Formula & Space group & Case & Functional & Remark & Result \\
\hline
orthorhombic WTiMo₂S₈ & Pmm2, #25 & neutral molybdenum interstitial (Moᵢ), 24 atoms per supercell & r²SCAN+D3(BJ) & doubtful: the cells may differ in a second way, such as a distortion that only some of them made, so their differences needn't come from the stated change & density of states within about 0.4 eV of the Fermi level 0.296 states/eV per atom \\
MgY2Cu2 & P4/mbm & neutral Y interstitial, 30-atom cell & HSE06 & - & density of states within about 0.4 eV of the Fermi level 0.588 states/eV per atom \\
Ti4MoRu3 & P4/mmm & Hf substituting for Ti (next to 8 Ru), 1 in 16 & PBEsol & - & density of states within about 0.4 eV of the Fermi level 0.574 states/eV per atom \\
CaScAu$_4$ & P4/mmm & Li substitutional on Au (next to 5 Au, 4 Ca and 1 Sc), 1/16 substitution & r²SCAN+SOC & - & density of states within about 0.4 eV of the Fermi level 0.450 states/eV per atom \\
GdYCuO$_4$ & Cmcm & - & PBEsol+SOC & - & density of states within about 0.4 eV of the Fermi level 0.141 states/eV per atom; largest spin moment on one atom 6.727 μB; largest orbital moment on one atom, in size 0.018 μB \\
HfTa$_4$Nb$_2$C$_7$ & C2/m & neutral N interstitial, supercell of 28 atoms & PBEsol & - & density of states within about 0.4 eV of the Fermi level 0.292 states/eV per atom \\
CaAu$_2$Zn$_2$Ga$_2$ & R$\bar{3}$m & Ag substitutional on Au, x_Ag = 25% & PBEsol & - & density of states within about 0.4 eV of the Fermi level 0.366 states/eV per atom \\
V$_2$RhPt & Cmmm & - & r²SCAN+SOC & - & density of states within about 0.4 eV of the Fermi level 0.842 states/eV per atom \\
Ti6PtGe2 & P-62m & neutral Ge vacancy, 27-atom cell & r2SCAN & - & density of states within about 0.4 eV of the Fermi level 1.040 states/eV per atom \\
Ti$_5$Mo$_5$Ge$_3$Si$_3$ & Cm & neutral antisite Mo on the Ti sublattice (next to 3 Ge, 1 Mo and 2 Si), supercell of 32 atoms & LDA & - & density of states within about 0.4 eV of the Fermi level 0.634 states/eV per atom \\
ScZn$_2$Ga & P4/mmm & neutral antisite Sc on the Zn sublattice, supercell of 32 atoms & mTASK & - & density of states within about 0.4 eV of the Fermi level 0.446 states/eV per atom \\
Ta$_4$Nb$_2$C$_5$ & C2/m & Cl substitutional on C (site 3 of 3), x_Cl = 6.67% & LDA & - & density of states within about 0.4 eV of the Fermi level 0.342 states/eV per atom \\
Mo$_2$CrIr$_5$ & Amm2 & neutral antisite Cr on the Mo sublattice (next to 2 Cr, 8 Ir and 2 Mo), supercell of 32 atoms & PBEsol & - & density of states within about 0.4 eV of the Fermi level 0.709 states/eV per atom \\
Sc$_6$SbSe$_5$ & C2/m & Te substitutional on Se (site 1 of 3), 1/20 substitution & PBEsol & - & density of states within about 0.4 eV of the Fermi level 0.566 states/eV per atom \\
4H-Ag & - & Ga substitutional (site 2 of 2), x_Ga = 2.78% & PBEsol & - & density of states within about 0.4 eV of the Fermi level 0.291 states/eV per atom \\
Pd5HgSe & P4/mmm & I substituting for Se, 1 in 4 & optPBE-vdW & - & density of states within about 0.4 eV of the Fermi level 0.412 states/eV per atom \\
NbIr$_3$ & Pm$\bar{3}$m & Al substitutional on Nb, 1/8 substitution & r²SCAN+D3(BJ) & - & density of states within about 0.4 eV of the Fermi level 0.435 states/eV per atom \\
Sc$_3$Ni$_2$In$_4$ & P$\bar{6}$ & - & HSE06 & - & density of states within about 0.4 eV of the Fermi level 0.280 states/eV per atom \\
rock-salt ScS & Fm$\bar{3}$m & La substitutional on Sc, 1/16 substitution & r2SCAN & - & density of states within about 0.4 eV of the Fermi level 0.554 states/eV per atom \\
Hf4SiN3 & P63/mmc & - & SCAN & - & density of states within about 0.4 eV of the Fermi level 0.362 states/eV per atom \\
MnNb$_5$Ge$_2$ & P$\bar{4}$m2 & - & PBEsol & - & density of states within about 0.4 eV of the Fermi level 0.808 states/eV per atom; shear modulus (Hill average) 94.99 GPa; Young's modulus (Hill average) 245.7 GPa; highest zone-centre vibration of the computed cell 282.8 cm⁻¹; energy of mixing from Mn3Ge and Nb3Ge in the Pm-3n structure -16.35 meV/atom; Poisson's ratio (Hill average) 0.293 \\
Zr2Pt9Sn & P4/mmm & Cu substituting for Pt (site 2 of 4), 1 in 18 & PBEsol & - & density of states within about 0.4 eV of the Fermi level 0.294 states/eV per atom \\
SrMgCu$_2$ & P6$_3$/mmc & neutral C interstitial, supercell of 32 atoms & r²SCAN-L & - & density of states within about 0.4 eV of the Fermi level 0.473 states/eV per atom \\
HfZrTa$_2$Ge$_2$ & I4mm & neutral vacant Zr site, supercell of 30 atoms & r2SCAN & - & density of states within about 0.4 eV of the Fermi level 0.545 states/eV per atom \\
SrAu$_3$Zn$_2$ & P6/mmm & Li substitutional on Zn, x_Li = 8.33% & r²SCAN+SOC & - & density of states within about 0.4 eV of the Fermi level 0.382 states/eV per atom \\
MgPt2Ga & P4/mmm & neutral Pt vacancy, 32-atom cell & r2SCAN & - & density of states within about 0.4 eV of the Fermi level 0.266 states/eV per atom \\
MnB & I4$_1$/amd & vanadium substitutional on Mn, 1/16 substitution & PBEsol & - & density of states within about 0.4 eV of the Fermi level 0.742 states/eV per atom; spin polarisation near the Fermi level 25.97 %; net spin moment of the cell 20.7 μB; largest spin moment on one atom 1.558 μB \\
V$_5$S$_4$ & I4/m & - & LDA & - & density of states within about 0.4 eV of the Fermi level 0.653 states/eV per atom \\
FeCo$_3$B$_4$ & Pm & Cu substitutional on Co (site 3 of 3), x_Cu = 16.7% & LDA & - & density of states within about 0.4 eV of the Fermi level 0.496 states/eV per atom; spin polarisation near the Fermi level -9.36 %; net spin moment of the cell 0.564 μB; largest spin moment on one atom 0.344 μB \\
IrSn$_2$ & Fm$\bar{3}$m & Nb substitutional on Sn, 1/16 substitution & BEEF-vdW & - & density of states within about 0.4 eV of the Fermi level 0.413 states/eV per atom \\
Zr4TaNb3N8 & Amm2 & - & HSE06 & - & density of states within about 0.4 eV of the Fermi level 0.324 states/eV per atom \\
NbSnS$_3$Se & Pm & - & rVV10 & - & density of states within about 0.4 eV of the Fermi level 0.360 states/eV per atom \\